Calculated properties

[PBE] Nb4V2C3N3(100) surface (space group C2/m), 4.6 Å thick layer: density of states within about 0.2 eV of the Fermi level = 0.537 states/eV per atom
[r2SCAN] intermetallic MgCu(110) surface (space group P4mm), 8.8 Å thick layer: density of states within about 0.2 eV of the Fermi level = 0.348 states/eV per atom
[LDA] CdI2-type titanium ditelluride, 2D sheet, 1-layer: density of states within about 0.2 eV of the Fermi level = 0.497 states/eV per atom
[AM05] cubic zirconium nitride(110) surface, 11.3 Å thick layer: density of states within about 0.2 eV of the Fermi level = 0.372 states/eV per atom
[PBE] tetragonal diplatinum silicide: density of states within about 0.2 eV of the Fermi level = 0.255 states/eV per atom, mean Fermi velocity = 10.44 10⁵ m/s
[PBE] WSiGe (space group Pmmn), (010) surface, 4.0 Å film: density of states within about 0.2 eV of the Fermi level = 1.130 states/eV per atom
[r2SCAN] Mo2GeSi3 (space group Amm2), (010) surface, 4.6 Å film: density of states within about 0.2 eV of the Fermi level = 0.579 states/eV per atom
[r2SCAN+SOC] intermetallic ThCd3 (space group P6_3/mmc): density of states within about 0.2 eV of the Fermi level = 0.458 states/eV per atom
[PBEsol] fcc titanium(001) surface, 8.2 Å thick layer: density of states within about 0.2 eV of the Fermi level = 1.848 states/eV per atom
[PBEsol] intermetallic Fe2Ni(010) surface (space group Immm), 6.8 Å thick layer: density of states within about 0.2 eV of the Fermi level = 1.049 states/eV per atom, spin polarisation near the Fermi level = -63.89 %, largest spin moment on one atom = 2.811 μB
[PBE] simple cubic germanium(001) surface (space group Pm-3m), 13.5 Å thick layer: density of states within about 0.2 eV of the Fermi level = 0.631 states/eV per atom
[vdW-DF] CrNbS2Se2 (space group P2/m): density of states within about 0.2 eV of the Fermi level = 0.385 states/eV per atom, spin polarisation near the Fermi level = 18.70 %, largest spin moment on one atom = 2.485 μB
[PBE+D3(BJ)] tantalum molybdenum selenide (TaMoSe4) (space group C2/m), 2D sheet, 2L: density of states within about 0.2 eV of the Fermi level = 0.598 states/eV per atom
[LDA] tantalum niobium nitride (Ta2NbN3), thin film exposing the (10-10) face, ~9 Å thick, indexed on the ordered crystal's axes, outermost N replaced by P: density of states within about 0.2 eV of the Fermi level = 0.454 states/eV per atom
[PBEsol] iridium nickel silicide (Ir2NiSi6) (space group I4/mmm), (100) face, 5.9 Å thick layer: density of states within about 0.2 eV of the Fermi level = 0.374 states/eV per atom
[SCAN] In (space group P63/mmc): density of states within about 0.2 eV of the Fermi level = 0.449 states/eV per atom, mean Fermi velocity = 14.36 10⁵ m/s